DFT results

Task: estimate the MACE-MPA-0 (machine-learned potential) result for MgCd2O3 (space group P-3m1) ((0001) in-plane biaxial strain of +2%) (remark: without LO-TO splitting).
Answer: highest zone-center phonon frequency 477 cm-1

Q: What does HSEsol give for AuScBr4 (space group C2/m)?
A: The theoretical band gap is 1.81 eV.

Q: What does GFN1-xTB (tight binding) give for ordered InP0.5As0.5 (space group P-4m2) (under biaxial strain of +2.25% in the (001) plane, other dimensions fixed) (remark: without LO-TO splitting)?
A: The highest zone-center phonon frequency is 302 cm-1.

Task: estimate the LDA result for AlB3P4 (space group Pmm2) (at 1.5 GPa).
Answer: volume 16.2 Å³/atom

Q: What does PBEsol0 give for ordered PbZr0.5Ti0.5O3 (space group Pmm2) (-4.5% strain applied along the [010] axis)?
A: The theoretical band gap is 4.00 eV.

Q: What does r2SCAN give for Be5Sc (space group P6/mmm) (under biaxial strain of -1.5% in the (0001) plane, other dimensions fixed)?
A: The mean distance to the nearest neighbour is 2.246 Å, the shortest distance from Be to its first shell of neighbours is 2.179 Å and the longest distance from Be to its first shell of neighbours is 2.234 Å.

Q: What does r2SCAN+D3(BJ) give for zinc germanium diarsenide (ZnGeAs2) (space group P-4m2) (remark: doubtful: it includes the strain energy of another functional's geometry)?
A: The formation energy is -0.17 eV/atom.
Experimentally, ZnGeAs2 (I-42d) has a formation enthalpy of -73.2 kJ/mol.

Q: What does WC give for Fe2Ga (space group Cmmm) (pressurized to 12 GPa)?
A: The density of states within about 0.4 eV of the Fermi level is 0.921 states/eV per atom and the largest spin moment on one atom is 1.659 μB.